compound, symmetry, method, result
BaAu2In, R-3m, PBEsol, c13 33.62 GPa; c33 58.34 GPa; c44 16.59 GPa; Drude plasma energy ħω_p averaged over directions 5.365 eV; free-carrier plasma energy in the ab plane 6.162 eV; (ρλ)_avg over directions 14.37 10⁻¹⁶ Ω m²
Sc2Mg3O6, "R3m, no. 160", PBEsol, "c13 79.85 GPa; c33 210.7 GPa; c44 55.76 GPa; Poisson's ratio (Hill) 0.321; speed of sound (longitudinal, polycrystalline) 8.162 km s⁻¹; S-wave velocity of the polycrystalline material 4.190 km s⁻¹"
Zr2TiSn, P4/mmm, PBEsol, c13 110.4 GPa; c33 148.0 GPa; c44 77.79 GPa; Drude plasma energy ħω_p averaged over directions 3.606 eV; free-carrier plasma energy in the ab plane 3.516 eV; Drude ħω_p (c-axis component) 3.779 eV
ordered Ga0.5Al0.5S, "P-6m2, no. 187", rVV10, c13 12.01 GPa; c33 42.13 GPa; c44 9.44 GPa; Poisson's ratio (Hill) 0.260
CuIrLaCa, "P3m1, no. 156", PBEsol, c13 48.64 GPa; c33 143.2 GPa; c44 24.87 GPa; Drude plasma energy ħω_p averaged over directions 3.921 eV; free-carrier plasma energy in the ab plane 2.684 eV; Drude ħω_p (c-axis component) 5.632 eV
HfNa2I6, "R-3, no. 148", rVV10, c13 8.52 GPa; c33 24.42 GPa; c44 7.55 GPa; Poisson's ratio (Hill) 0.275
MgCa2O3, "P-3m1, no. 164", N12, "c13 67.02 GPa; c33 261.2 GPa; c44 84.09 GPa; Poisson's ratio (Hill) 0.244; speed of sound (longitudinal, polycrystalline) 8.126 km s⁻¹; S-wave velocity of the polycrystalline material 4.730 km s⁻¹"
Ca2SnS3, P-3m1, PBEsol, "c13 44.40 GPa; c33 102.2 GPa; c44 49.27 GPa; Poisson's ratio (Hill) 0.250; speed of sound (longitudinal, polycrystalline) 5.585 km s⁻¹; S-wave velocity of the polycrystalline material 3.224 km s⁻¹"
ScFrS2, "P6_3/mmc, no. 194", HSE06, "c13 24.60 GPa; c33 106.6 GPa; c44 25.83 GPa; Poisson's ratio (Hill) 0.249; speed of sound (longitudinal, polycrystalline) 4.141 km s⁻¹; S-wave velocity of the polycrystalline material 2.394 km s⁻¹"
ordered Sc2S0.5Se1.5Te, "R3m, no. 160", rVV10, c13 15.59 GPa; c33 47.03 GPa; c44 10.15 GPa; Poisson's ratio (Hill) 0.274
InSnSb, P3m1, HSE06, "c13 26.96 GPa; c33 54.66 GPa; c44 27.51 GPa; Poisson's ratio (Hill) 0.238; speed of sound (longitudinal, polycrystalline) 3.181 km s⁻¹; S-wave velocity of the polycrystalline material 1.865 km s⁻¹"
CdB2GeO6, "R-3, no. 148", LDA, "c13 113.9 GPa; c33 190.0 GPa; c44 54.10 GPa; Poisson's ratio (Hill) 0.310; speed of sound (longitudinal, polycrystalline) 7.224 km s⁻¹; S-wave velocity of the polycrystalline material 3.790 km s⁻¹"
BaN2, I4/mmm, PBEsol, c13 14.14 GPa; c33 261.4 GPa; c44 12.28 GPa; Poisson's ratio (Hill) 0.319
CdZrZn2, P4/mmm, PBEsol, c13 82.43 GPa; c33 112.5 GPa; c44 69.71 GPa; Drude plasma energy ħω_p averaged over directions 5.532 eV; free-carrier plasma energy in the ab plane 5.683 eV; Drude ħω_p (c-axis component) 5.217 eV
BiAlCdTe, "R3m, no. 160", r2SCAN, "c13 24.81 GPa; c33 82.52 GPa; c44 17.23 GPa; Poisson's ratio (Hill) 0.297; speed of sound (longitudinal, polycrystalline) 3.417 km s⁻¹; S-wave velocity of the polycrystalline material 1.837 km s⁻¹"
Al2CO, "I-42d, no. 122", r2SCAN, c13 124.2 GPa; c33 283.9 GPa; c44 135.8 GPa; Poisson's ratio (Hill) 0.273
AlCu2Sr, "R-3m, no. 166", PBEsol, "c13 17.42 GPa; c33 88.94 GPa; c44 13.92 GPa; Poisson's ratio (Hill) 0.281; speed of sound (longitudinal, polycrystalline) 4.494 km s⁻¹; S-wave velocity of the polycrystalline material 2.478 km s⁻¹"
MgAuTa2, "P4/mmm, no. 123", HSE06, "c13 105.8 GPa; c33 177.5 GPa; c44 111.3 GPa; Poisson's ratio (Hill) 0.318; speed of sound (longitudinal, polycrystalline) 4.025 km s⁻¹; S-wave velocity of the polycrystalline material 2.080 km s⁻¹"
Ga4BSb5, "I-4, no. 82", PBEsol, "c13 41.57 GPa; c33 96.62 GPa; c44 47.26 GPa; Poisson's ratio (Hill) 0.238; Vickers hardness (empirical model) 5.686 GPa; speed of sound (longitudinal, polycrystalline) 4.365 km s⁻¹"
InNaS2, "P-3m1, no. 164", PBEsol, "c13 20.63 GPa; c33 89.83 GPa; c44 19.62 GPa; Poisson's ratio (Hill) 0.274; speed of sound (longitudinal, polycrystalline) 4.660 km s⁻¹; S-wave velocity of the polycrystalline material 2.601 km s⁻¹"
LaAuGe2, R-3m, HSE06, "c13 65.55 GPa; c33 106.3 GPa; c44 33.56 GPa; Poisson's ratio (Hill) 0.346; speed of sound (longitudinal, polycrystalline) 3.760 km s⁻¹; S-wave velocity of the polycrystalline material 1.823 km s⁻¹"
CdSiF6, "R-3, no. 148", SG4, "c13 18.27 GPa; c33 60.67 GPa; c44 35.79 GPa; Poisson's ratio (Hill) 0.114; speed of sound (longitudinal, polycrystalline) 3.441 km s⁻¹; S-wave velocity of the polycrystalline material 2.272 km s⁻¹"
PbCs2Cl2At2, "I4/mmm, no. 139", BEEF-vdW, c13 4.16 GPa; c33 19.43 GPa; c44 2.32 GPa; Poisson's ratio (Hill) 0.305
RuFe2Mn, "I4/mmm, no. 139", r2SCAN, "c13 254.1 GPa; c33 437.6 GPa; c44 228.7 GPa; Poisson's ratio (Hill) 0.290; speed of sound (longitudinal, polycrystalline) 7.196 km s⁻¹; S-wave velocity of the polycrystalline material 3.916 km s⁻¹"
SrGe2Te3, "P-3m1, no. 164", rev-vdW-DF2, "c13 32.76 GPa; c33 74.76 GPa; c44 45.35 GPa; Poisson's ratio (Hill) 0.223; speed of sound (longitudinal, polycrystalline) 3.930 km s⁻¹; S-wave velocity of the polycrystalline material 2.347 km s⁻¹"
SrBa2O3, "P-3m1, no. 164", PBEsol, "c13 55.94 GPa; c33 139.0 GPa; c44 46.02 GPa; Poisson's ratio (Hill) 0.278; speed of sound (longitudinal, polycrystalline) 4.860 km s⁻¹; S-wave velocity of the polycrystalline material 2.694 km s⁻¹"
Ni3Fe5, "R32, no. 155", PBEsol, "c13 176.9 GPa; c33 239.3 GPa; c44 89.14 GPa; largest on-site spin moment 2.595 μ_B; Poisson's ratio (Hill) 0.362; speed of sound (longitudinal, polycrystalline) 5.745 km s⁻¹"
KSbS2, "P-3m1, no. 164", BEEF-vdW, "c13 20.20 GPa; c33 73.87 GPa; c44 20.25 GPa; Poisson's ratio (Hill) 0.258; speed of sound (longitudinal, polycrystalline) 4.452 km s⁻¹; S-wave velocity of the polycrystalline material 2.542 km s⁻¹"
ordered ZnS0.2Se0.6Te0.2, "R3m, no. 160", PBEsol, "c13 37.33 GPa; c33 116.9 GPa; c44 24.41 GPa; Poisson's ratio (Hill) 0.304; speed of sound (longitudinal, polycrystalline) 4.375 km s⁻¹; S-wave velocity of the polycrystalline material 2.321 km s⁻¹"
LaBaTe2, "R-3m, no. 166", PBEsol, c13 37.49 GPa; c33 63.41 GPa; c44 39.76 GPa; Drude plasma energy ħω_p averaged over directions 3.627 eV; free-carrier plasma energy in the ab plane 3.653 eV; Drude ħω_p (c-axis component) 3.573 eV
GeBiTe3, "R-3, no. 148", HSE06+D3(BJ), c13 19.56 GPa; c33 39.84 GPa; c44 23.41 GPa; Poisson's ratio (Hill) 0.244
SnPbLa2O6, "R-3, no. 148", PBEsol, "c13 42.90 GPa; c33 116.5 GPa; c44 33.86 GPa; Poisson's ratio (Hill) 0.307; speed of sound (longitudinal, polycrystalline) 4.497 km s⁻¹; S-wave velocity of the polycrystalline material 2.371 km s⁻¹"